Simulation summary

r2SCAN+rVV10 gives Hg2TaNbH2S4 (space group P-6m2) a ρ of 7.59 g/cm³, a decomposition energy (negative if stable) of 20 meV atom⁻¹ and a cohesion energy of 4.14 eV atom⁻¹.
r²SCAN predicts that Na2Sr2N (space group P-3m1) has a ρ of 2.32 g/cm³, a decomposition energy (negative if stable) of 9 meV atom⁻¹, a cohesion energy of 2.51 eV atom⁻¹ and a density of states at the Fermi level of 0.38 per eV per atom.
r²SCAN gives Cs2Zn3Te4 (space group Ibam) a ρ of 5.10 g/cm³, a decomposition energy (negative if stable) of -15 meV atom⁻¹ and a cohesion energy of 2.52 eV atom⁻¹.
PBEsol predicts that MgRu2B2 (space group P4/mbm) has a ρ of 7.87 g/cm³, a decomposition energy (negative if stable) of 72 meV atom⁻¹ and a density of states at the Fermi level of 0.42 per eV per atom.
r2SCAN+rVV10 gives ordered InSb0.5P0.5 (space group I-42d) a ρ of 5.35 g/cm³, a decomposition energy (negative if stable) of 22 meV atom⁻¹ and a cohesion energy of 3.16 eV atom⁻¹.
When ThC2 (monoclinic, C2/c) is measured, the density is 9 g/cm³ (298 K) and the cohesive energy is 7.35 eV per atom (atomization energy from thermochemical data at 298 K). r²SCAN gives ThC2 (thorium dicarbide) (space group I4/mmm) a ρ of 9.19 g/cm³, a decomposition energy (negative if stable) of 37 meV atom⁻¹, a cohesion energy of 7.41 eV atom⁻¹ and a density of states at the Fermi level of 0.43 per eV per atom.
As measured, ScAlO3 (perovskite, Pnma) has a density of 4.28 g/cm³. r²SCAN gives ScAlO3 (scandium orthoaluminate) (space group C2/m) a ρ of 3.55 g/cm³, a decomposition energy (negative if stable) of 30 meV atom⁻¹ and a cohesion energy of 6.78 eV atom⁻¹.
r²SCAN gives Mg49Ge17Bi6Sb4 (space group F-43m) a ρ of 3.75 g/cm³, a decomposition energy (negative if stable) of 35 meV atom⁻¹ and a cohesion energy of 2.62 eV atom⁻¹.